DFT results

| Compound | Functional | Remark | Dissociation energy at 0 K [eV] |
|---|---|---|---|
| gas-phase dissociation GaMe2(iBu)⁻ → GaMe2 + iBu⁻ | ωB97M-V//ωB97X-D3(BJ) | not checked against measurements; the ion is at best metastable | 2.90 |